{"formula": "MeCp adsorbed on Ir(111) precovered with 5.6 CO per nm²", "case": "1.61 nm² surface supercell", "xc": "optB88-vdW//rev-vdW-DF2", "remark": "the same calculation in rev-vdW-DF2 missed its lab check on clean surfaces; the clean surface's cell may differ in width", "change in adsorption energy from the clean surface (positive if weaker) [eV]": 0.29}
{"formula": "nickel silicide NiSi", "sg": "Pnma", "case": "point defect B_Si", "xc": "DFT (r2SCAN)", "relaxation volume (192-site supercell) [Å³]": -6.8, "distance from the defect atom to the nearest Ni atom [Å]": 2.07, "displacement of the B defect atom from the center of its site [Å]": 0.11, "Bader charge of the B defect atom [e]": -0.17}